First-principles data

At the r²SCAN ΔSCF on r²SCAN+rVV10 geometries level, a C atom (bonded to 3 C, and to W of the surface) of intact adsorbed (2,4-dimethylpentadienyl)(ethylcyclopentadienyl)ruthenium on uncovered (110) face of tungsten (coverage 0.88 per nm²) (remark: not checked against measurements; partly dissociated, with a bond stretched by over 18%) shows a core-level C 1s binding-energy shift (relative to C bonded to 3 C and Ru in gaseous Ru(EtCp)(dmpd), 1.43, 1.43, 1.51 and 2.15 Å from its heavy neighbours, after adding the adsorbate-free surface's work function) of -1.20 eV, an initial-state part of the C 1s shift (relative to C bonded to 3 C and Ru in gaseous Ru(EtCp)(dmpd), 1.43, 1.43, 1.51 and 2.15 Å from its heavy neighbours, after adding the adsorbate-free surface's work function) of 1.30 eV and a final-state (screening) part of the C 1s shift (relative to C bonded to 3 C and Ru in gaseous Ru(EtCp)(dmpd), 1.43, 1.43, 1.51 and 2.15 Å from its heavy neighbours, after adding the adsorbate-free surface's work function) of -2.50 eV. According to r²SCAN+rVV10, Zn-doped rock-salt MgO (2 Zn replacing Mg in 16 formula units) (one quasi-random cell, stress-free, space group Fmmm) (remark: not checked against measurements) has a mean bond length of Zn of 2.124 Å, a shortest bond of Zn of 2.120 Å, an effective coordination number of Zn of 6, a largest displacement of Zn from its ideal site of 0.01 Å, a mean bond length of Mg of 2.094 Å and a shortest bond of Mg of 2.072 Å. At the HSE level, $\mathrm{S_{Si}}$-$\mathrm{Ga_{Si}}$ in diamond cubic Si (Fd$\bar{3}$m) (charge 0, spin 1/2, about C3v symmetry, nucleus: Si with 4 Si at 2.36 Å, 5.88 Å from the atom with the most spin, mean of 3 alike) (remark: probably depends on the cell's size; the isotropic part lacks core polarization) shows a principal ²⁹Si hyperfine value (smallest in size) of -16.2 MHz, a principal ²⁹Si hyperfine value (middle in size) of -16.3 MHz and a principal ²⁹Si hyperfine value (largest in size) of -17.0 MHz. At the optB88-vdW//rev-vdW-DF2 level, MoO2Cl2 adsorbed on Si-terminated Mo3Si(110) precovered with 16.3 O per nm² (1.35 nm² cell) (remark: the same calculation in rev-vdW-DF2 missed its lab check on clean surfaces; the surface itself rearranges; the layer rearranges into a higher form than its reference, and a lower one may exist; an adsorbed state may be short-lived; it may split as it lands; the layer has a lower arrangement that the search missed; the search may have missed a lower arrangement of the layer; may include a further rebuilding of the surface) shows an adsorption energy (negative if bound) of -3.36 eV. At the GGA-PBEsol level, the band of the antisymmetric Si-C stretch of CH3 bonded to Si (mixed with the rock of CH3 bonded to Si; the lower in wavenumber of 2 such; 2 modes per cell) at the reacting site after the step N-H* + SiMe3(NMe2) → N-SiMe3* + HNMe2 on amorphous Si3N4 with 4.3 NH2 and 4.3 NH per nm² (1.2 nm² cell) (remark: not checked against measurements; one small patch, and a learned potential made the glass; the product may have lower forms) shows an infrared intensity (per cell, field normal to the surface) of 11 km/mol. At the ωB97X-D3(BJ) level, the gas-phase protolysis MoCp2Cl2 + HI → MoCp2ClI + HCl shows a reaction entropy at 298 K and 1 bar of -4.6 J/(mol K) and a zero-point contribution to the reaction enthalpy of 2.5 kJ/mol. According to HSE06 on r²SCAN geometries, an O atom (bonded to 1 In and 2 Ga; 2.75 Å from the defect) at an O vacancy holding one H (charge -1; as H on metal; the missing O was bonded to 2 In and 2 Ga; nearest metals Ga at 1.7 Å, Ga at 1.9 Å, In at 2.9 Å, In at 3.4 Å and In at 3.4 Å) in amorphous multicomponent oxide with In, Ga and Zn cations in a mole ratio of 3:2:1 (remark: such values missed their lab check; a learned potential made the glass; it may ionize in a larger cell; metals trap two of the electrons, and in HSE06 such forms are almost never as stable as charge +1; includes a lasting rearrangement of the glass) has a quadrupole coupling C_Q of ¹⁷O of 4.70 MHz. According to LAK on r²SCAN geometries, a Ga atom (bonded to 5 O; to 4 O without the defect; 3.77 Å from the defect) at an O vacancy (charge 0; the missing O was bonded to 2 Ga and 1 Zn; nearest metals Ga at 1.5 Å, Ga at 1.6 Å, Zn at 2.3 Å, Zn at 3.3 Å and Ga at 3.6 Å) in amorphous GaZnO_x (Ga/Zn = 1/1) (remark: such values missed their lab check; a learned potential made the glass) has a quadrupole coupling C_Q of ⁷¹Ga of -18.5 MHz. At the harmonic transition-state theory on optB88-vdW//rev-vdW-DF2 level, the elementary step cyclo[CH(O)CH$_{2}$CH$_{2}$CHCHCH$_{2}$CH$_{2}$CH]* + O* -> cyclo[CCH(O)CH$_{2}$CH$_{2}$CHCHCH$_{2}$CH$_{2}$]* + OH* on the Ir(100) surface (remark: the same calculation in rev-vdW-DF2 missed its lab check on barriers) shows a log10 of the forward rate constant in s⁻¹ (200 °C, per site at unit coverages) of 6.5, a log10 of the forward rate constant in s⁻¹ (300 °C, per site at unit coverages) of 7.6, a log10 of the forward rate constant in s⁻¹ (400 °C, per site at unit coverages) of 8.4 and a log10 of the backward rate constant in s⁻¹ (300 °C, per site at unit coverages) of -0.3. According to PBEsol ΔSCF on r²SCAN+rVV10 geometries, a C atom (bonded to 3 H and N; one of 6 alike) of intact adsorbed ZrCp(NMe2)3 on fluorinated ($\bar{1}$11) facet of m-HfO$_{2}$ (θ_F = 18.3 nm⁻²) (coverage 0.76 per nm²) (remark: not checked against measurements; the surface is metastable, as it has a lower form; partly dissociated, with a bond stretched by over 18%; a bond of the surface opens) has a core-level C 1s binding-energy shift (relative to C bonded to 3 H and N in gaseous ZrCp(NMe2)3) of 1.27 eV. According to r²SCAN+rVV10//rev-vdW-DF2, the surface reaction Si$_{2}$H$_{6}$* → SiH$_{3}$SiH$_{2}$* + H* on the silicon-terminated (111) face of C54-phase TiSi$_{2}$ at an initial C$_{6}$H$_{6}$ coverage of 1.7 per nm² (1.82 nm² cell) (remark: the same calculation in rev-vdW-DF2 missed its lab check on clean surfaces' barriers; an adsorbed state may be short-lived; it may split as it lands) has an activation barrier from the adsorbed reactant of 0.11 eV. At the r²SCAN molecular dynamics level, a primary knock-on arsenic atom in ordered In$_{0.5}$Ga$_{0.5}$As (CuAu-ordered zinc blende structure, bonded to 2 Ga and 2 In, 144-atom cell at 0 K, kicked along [-1 0.25 0.08], 41° from pointing at a bonded neighbour, on a line that passes 1.6 Å from the Ga atom 1.9 Å ahead, one trajectory after a recoil of 17.2 eV) shows a number of vacant As sites left of 1, a number of vacant Ga sites left of 0.00, a number of vacant In sites left of 0.00, a number of atoms left out of place (interstitial, shifted or on another element's site) of 3, a number of atoms that took a like atom's site of 0.00 and a final distance of the struck atom from its site of 4.2 Å. According to r²SCAN, Ca on Al's site at the threading screw (c-type) dislocation in AlN (P63mc) (Burgers vector [0001], line along [0001], lowest core structure found, one defect per 10.0 Å of line) (remark: this method missed its lab check in Si) has a binding energy to the dislocation (positive if they attract, charge -1) of 4.21 eV and a binding energy to the dislocation (positive if they attract, charge 0) of 5.23 eV. According to GGA-PBEsol, a cluster of 3 Mn atoms on the bare GaAs(110) surface (lowest form found, unreacted with the surface) (remark: the same calculation in r2SCAN+rVV10 missed its lab check; an atom lies within the surface; includes a change of depth between the clusters; rests on an intact structure that is metastable against reacting with the surface) has an energy to detach one atom as an isolated adatom of 0.46 eV. At the HSE06 on r²SCAN+rVV10 geometries level, a 5-layer stack of H-MoTe2 in AbA BcB AbA CaC AbA stacking (sites lettered from the bottom, anions in capitals) (remark: not checked against measurements) shows a calculated band gap of 1.32 eV. At the GGA-PBEsol level, the band of the antisymmetric deformation of SiH3 bonded to Si (4 modes per cell) at the reacting site after the step Si2H6(g) → SiH3* + SiH3* (at the two atoms of one dimer (bare Si and bare Si)) on Si$_{0.75}$Ge$_{0.25}$(001)-(2×1) with all other surface sites capped by H (2.4 nm² cell) (remark: not checked against measurements; the product may have lower forms; rough, from few k-points) shows an infrared intensity (per cell, summed over both in-plane directions) of 250 km/mol. At the ωB97M-V without VV10//ωB97X-D3(BJ) level, gaseous MnCp(C2H4)(CO)2 (name: dicarbonyl(cyclopentadienyl)(ethylene)manganese) (remark: not checked against measurements) shows a mean static electronic polarizability of 19.3 Å³. At the HISS level, a Si vacancy defect near the (001) Si/Si$_{2}$N$_{2}$O interface (3.5 Å into the Si from interface 2, at a site bonded to 4 Si) (remark: one site in one model; a nearby site is lower; a lower state of another sort isn't counted; includes a wider rearrangement of the stack; its rebonding leaves an atom further out short of a bond; not converged with the cell's size; the same calculation in HSE06 missed its lab check) shows a transition level above valence band of Si (+1/0) of 0.87 eV. At the HISS level, interstitial hydrogen near the interfaces of SiO$_{2}$ with the two polar faces of GaN (1.2 Å into the GaN from interface 1, the Ga face, (0001), of GaN against SiO2, bonded to 1 N at charge +1, bonded to 1 Ga at charge -1) (remark: one site in one model; its depth differs with its charge; the same calculation in HSE06 missed its lab check) shows a transition level above valence band of GaN (+1/-1) of 2.26 eV. According to RPBE//r²SCAN+rVV10, the ligand transfer Cl* + Ga(CH3)3 → CH3* + GaCl(CH3)2, which hands CH3 to a top Cu atom (originally bonded to 3 Cl) on (110) CuCl (1.60 nm² cell) (remark: r2SCAN+rVV10 missed its lab check on barriers; a higher saddle may lie on the way; a lower path may exist; other bonds change too; the whole slab distorted, so it may not be the real surface) has an activation barrier (from the adsorbed state) of 0.89 eV, a transition-state energy (relative to the separated reactants) of 1.31 eV and a reverse barrier (from the adsorbed products) of 0.68 eV. At the HSE06 on r²SCAN geometries level, an H atom (of a hydroxyl; nearest O at 0.995 and 1.73 Å; its O has Zn at 2.09 Å (which has 4 O), In at 2.16 Å (6 O), In at 2.32 Å (5 O)) at interstitial H (charge +1; as a hydroxyl; nearest metals Zn at 2.5 Å, Zn at 2.5 Å, In at 2.7 Å, In at 2.7 Å and In at 2.7 Å) in amorphous multicomponent oxide with In, Ga and Zn cations in a mole ratio of 1:1:2 (remark: such values missed their lab check, which had only other elements; a learned potential made the glass; includes a lasting rearrangement of the glass) shows a quadrupole coupling C_Q of ²H of 0.204 MHz and a field-gradient asymmetry η of 0.07. According to PBEsol ΔSCF on r²SCAN+rVV10 geometries, a Cl atom (in CH3Cl3W; bonded to W; accepting an H bond from O; one of 3 alike) of the adsorbed product of the step O-WCl4* + AlMe3 → O-WMeCl3* + AlMe2Cl (earlier: WCl5 binds at O-H and loses Cl as HCl) on α-cristobalite SiO2(101) with 4.9 single silanols per nm² (coverage 0.61 per nm²) (remark: its lab check passed, but had no case like this; the product may have lower forms) has a core-level Cl 2p3/2 binding energy (from the vacuum level of the adsorbate-free surface, calibrated to one measured line) of 204.46 eV. According to PBEsol ΔSCF on r²SCAN+rVV10 geometries, a Si atom (in C4H12NSi; bonded to 2 H and N, and to 3 O of the surface) of the adsorbed product of the step O-H* + SiH2(NEt2)2 → O-SiH2(NEt2)* + HNEt2 on chlorinated α-Al$_{2}$O$_{3}$(0001) surface holding 5.1 bridging OH and 5.1 terminal Cl per nm² (coverage 0.73 per nm²) (remark: its lab check passed, but had no case like this; the product may have lower forms) has a core-level Si 2p3/2 binding energy (from the vacuum level of the adsorbate-free surface, calibrated to one measured line) of 108.29 eV. At the LAK on r²SCAN geometries level, an O atom (bonded to 4 In; 3.77 Å from the defect) (the lower in coupling of 2 such) at an O vacancy with one H 4.3 Å away (charge -1; as H on metal; the missing O was bonded to 2 In and 1 Ga; the metals nearest to the vacant site are In at 1.8 Å, In at 2.0 Å, In at 2.2 Å, In at 2.3 Å and In at 3.8 Å) in amorphous InGaO_x (In/Ga = 2/1) (remark: such values missed their lab check; a learned potential made the glass; it may ionize in a larger cell; metals trap two of the electrons, and in HSE06 such forms are almost never as stable as charge +1) shows a quadrupole coupling C_Q of ¹⁷O of -2.01 MHz.